At the r2SCAN level, Si substituting for Co at the coincidence interface of B20 CoSi(001) with Ta-terminated WC-type TaN(0001) (one antisite atom per 1.54 nm², matched at 8:21 surface cells, rotated by 0°, TaN strained by -0.5% and -1.5%) (remark: this method missed its lab check; an idealized interface, with no sites tried inside the TaN; r2SCAN probably overstates its magnetism; the host has moments that may be an artifact; the interface was relaxed in a higher electronic state; the conductor would break within itself first) shows a Rice-Wang change in the work of separation per antisite atom (negative if embrittling) (antisite atom on the TaN fracture surface) of -1.00 eV.